With DFT-r2SCAN, we obtain for the point defect P_{In} in zinc-blende indium phosphide (charge +1, Td symmetry, local vibrational mode: the 3rd highest of 4, mostly of atoms other than the defect's P, in a phonon gap) (remark: its lab check passed, but had no case like this; the structure changed as it relaxed; the cell may be too small; less sure, as it changed much with one k-point) a harmonic vibrational frequency of 249 cm-1.
With DD-PBE0 on HSE06 geometries, we obtain for an Ag_{Zn}-Al_{Zn} pair in zincite (zinc oxide) (charge +1, spin 1/2, about C1 symmetry, nucleus: Zn with 4 O at 1.96 to 1.99 Å, 3.36 Å from the atom with the most spin) a zinc-67 nuclear quadrupole coupling constant (NQCC) of 7.87 MHz and a N↑ − N↓ in the atom's Voronoi cell of 0.003 electrons.
Calculations on a surface Zr atom (bonded to 6 O, and to I of the adsorbate; 1.2 Å below the adsorbate-free surface's top heavy atom; one of 2 alike) beside intact adsorbed SiH2I2 on clean monoclinic ZrO2(-111) surface (adsorption density 0.75 nm⁻²) with HSE06 ΔSCF on r²SCAN+rVV10 geometries (remark: its lab check passed, but had no case like this; partly dissociated, with a bond stretched by over 18%; its calibration, in a metal, may not carry over; at best metastable, as a reacted form is lower; less sure for a transition metal in a compound) yield a Zr 3d5/2 BE (vs. E_vac of the adsorbate-free surface, one-point calibration to experiment) of 186.86 eV.
Calculations on Hf on Al's site next to Li on Al's site in wurtzite AlN in P63mc (in its lowest form at each charge) with DD-r²SCAN (remark: not checked against measurements) yield a lowest principal value of the defect elastic dipole, q = -1, Fermi energy at the valence-band maximum (expansion positive) of -1.7 eV, a median eigenvalue of P_ij for q = -1 and E_F = E_v (positive = lattice expansion) of 21.5 eV and a largest principal value of the elastic dipole tensor in charge state -1 with the Fermi level at the VBM (positive for lattice expansion) of 23.3 eV.
Calculations on the reaction Ru(cymene)(tmm)* → Ru(cymene)* + tmm* on Ru(0001) precovered with 5.0 H per nm² (1.59 nm² cell, cymene: p-cymene, tmm: trimethylenemethane) with harmonic transition-state theory on optB88-vdW//rev-vdW-DF2 (remark: the same calculation in rev-vdW-DF2 missed its lab check on clean surfaces' barriers; the search may have missed a lower arrangement of the layer; DFT didn't follow the whole path; may be too fast, as any rise to the separated fragments isn't counted) yield a 200 °C forward rate constant, log10(k/s⁻¹) of 5.3, a 300 °C forward rate constant, log10(k/s⁻¹) of 6.7 and a 400 °C forward rate constant, log10(k/s⁻¹) of 7.6.
With HISS, we obtain for a carbon dangling bond bonded to three Si with B substituted for the carbon atom, near the interface of Al2O3 on 4H-SiC(0001) (interface 2 (Al2O3 on the carbon face, (000-1), of 4H-SiC), 1.1 Å into the 4H-SiC) (remark: one site in one model; not checked against measurements) a passivation reaction energy (negative if exothermic) exchanging atoms with α-rhombohedral B and graphite (Fermi level at mid-gap of 4H-SiC) of 1.23 eV.
With RPBE//r²SCAN+rVV10, we obtain for a restructured form of adsorbate-free C54-TiSi2(001) after adsorbing 7.7 O per nm² (A = 1.57 nm² per surface cell) (remark: a rebuilt layer, which a real surface needn't reach) a vacuum level relative to the Fermi level of 4.61 eV and a change in surface work function compared with the surface before modification of 0.31 eV.
With r²SCAN molecular dynamics, we obtain for one impact of a neutral 50 eV Ar atom on reconstructed variant of F-bearing amorphous SiO2 (incidence angle 0°, b = 0.81 Å from the topmost F and b = 1.47 Å from Si 1.3 Å below the top, T_slab = 0 K, depth below the uppermost host atom, negative above) (remark: one trajectory, not a mean; a learned potential made the glass) a projectile–nearest-atom separation at 24.6 fs of 2.21 Å, a projectile–nearest-atom separation at 31.2 fs of 2.63 Å, a projectile–nearest-atom separation at 67.4 fs of 1.87 Å, a projectile–nearest-atom separation at 187.8 fs of 2.17 Å, a projectile–nearest-atom separation at 421.1 fs of 2.90 Å and a projectile–nearest-atom separation at 670.5 fs of 2.53 Å.
With DFT-r2SCAN, we obtain for interstitial B diffusion in orthorhombic dinickel silicide in Pnma (at the top of the highest barrier on the 3D diffusion pathway, 5 Ni and 2 Si neighboring B) a B Bader charge of -0.28 e and a boron atomic volume V from Bader partitioning of 7.1 Å³.
Calculations on the reaction Ru(PF3)2* → Ru(PF3)* + PF3* on Ru/Si-terminated CsCl-type RuSi(110) precovered with 14.4 Si per nm² (lateral cell area: 0.97 nm²) with RPBE//rev-vdW-DF2 (remark: the barrier may be too high, as the path starts above the reactants' lowest state; the surface itself rearranges; the clean surface was searched harder than the layer; it binds differently on the clean surface; the clean surface's value is doubtful) yield a difference in gas-referenced transition-state energy between the covered and clean surfaces (covered − clean) of -0.91 eV.
Calculations on the band of the skeletal bend at CH bonded to two C and Hf (mixed with the bend of CH bonded to two C and Hf; skeletal bend at Hf bonded to 10 C, Cl and O; the higher in wavenumber of 2 such; 4 modes per cell) at the reacting site after the step O-H* + HfCp2Cl2 → O-Hf(C5H5)2Cl* + HCl on hydroxylated monoclinic HfO2(-111), with 2.3 terminal OH and 2.3 bridging OH per nm² (1.3 nm² cell) with r²SCAN+rVV10 (remark: such values missed their lab check in r2SCAN+rVV10; the product may have lower forms) yield an intensity-weighted centroid of the harmonic frequencies of 860 cm-1.
With ωB97X-D3(BJ), we obtain for the ligand redistribution TaH2Br3(g) + BH3(g) → TaH3Br2(g) + BH2Br(g) a r_Ta–H (new bond in product 1) of 1.74 Å, a Mayer bond order of the new Ta-H bond in the first product of 0.97, a Hirshfeld stockholder charge on the first product's tantalum atom of 0.46 e, a new B–Br bond length in the second product of 1.89 Å, a Mayer bond order of the new B-Br bond in the second product of 1.34 and a q(B) (Hirshfeld, second product) of 0.15 e.